bare (10-10)-oriented wurtzite ZnO substrate, reaction Ti(OiPr)4 → Ti(OiPr)3* + OiPr* (dissociative adsorption), 1.34 nm² cell / r2SCAN+rVV10 (remark: crowded by its periodic images) / TS distance between the Ti and O atoms that become bonded 1.79 angstrom / TS distance between the O and Zn atoms that become bonded 2.03 angstrom / transition-state interatomic distance of the Ti–O bond broken in the reaction 2.79 angstrom / lower bound on the imaginary mode frequency at the first-order saddle point 64 1/cm